Simulation summary

formula  space group  case  theory  remark  valence band maximum below the vacuum level [eV]  experiment
NaCl (sodium chloride)  -  (001) facet, 11.2 Å thin film  DFT-PBE  -  6.72  NaCl (Fm-3m): ionisation energy = 9 eV
orthorhombic Hf1 O3 Te1 Zr1  Pmm2, no. 25  atomically thin sheet, 2 layers thick  PBE+D3(BJ)  doubtful  5.10  -
hexagonal Cd1 F1 P1 Zn1  P-6m2, no. 187  (11-20) facet, 8.1 Å thin film  revPBE  -  5.03  -
hexagonal lanthanum oxide  -  (0001) facet, 6.0 Å thin film  HSE06@PBE  -  6.66  -
CuPt-ordered GaP₀.₅As₀.₅  -  (11-20) facet, 5.9 Å thin film  DFT (LDA)  -  5.32  -
Ba2SnO4  I4/mmm  (001) surface, 13.4 Å film  DFT-PBE  -  3.65  -
trigonal Ga1 In1 Se1 Te1  P3m1, no. 156  atomically thin sheet, 2 layers thick  HSE06@PBE  doubtful  5.05  -
orthorhombic Ta₂O₅ (tantalum pentoxide)  Cmmm, no. 65  (110) facet, 7.3 Å thin film  HSE06@PBE  -  7.79  -
CuPt-type In₀.₅Ga₀.₅P  -  (11-20) facet, 6.1 Å thin film  DFT-PBE  -  5.31  -
K2PtCl6-type rubidium hexachlorotellurate  -  (111) facet, 18.3 Å thin film  DFT (LDA)  -  6.34  -
triclinic CuV₂O₆ (copper metavanadate)  P-1, no. 2  (100) facet, 13.8 Å thin film  DFT-PBEsol  -  6.72  -
zincblende boron nitride  -  (110) facet, 9.0 Å thin film  PBE0@PBE  -  7.96  -
trigonal ordered InP₀.₅As₀.₅  P3m1, no. 156  (11-20) facet, 8.4 Å thin film  DFT (LDA)  -  5.36  -
rutile tin dioxide  -  (100) facet, 9.5 Å thin film  DFT (LDA)  -  8.15  SnO2 (P42/mnm): ionisation energy = 7.9 eV
CsRbPtCl6  F-43m  (110) surface, 7.4 Å film  DFT-PBE  -  6.76  -
orthorhombic tridymite (silica)  C222₁, no. 20  (110) facet, 13.1 Å thin film  DFT (LDA)  -  7.25  SiO2 (amorphous): ionisation energy = 9.4 eV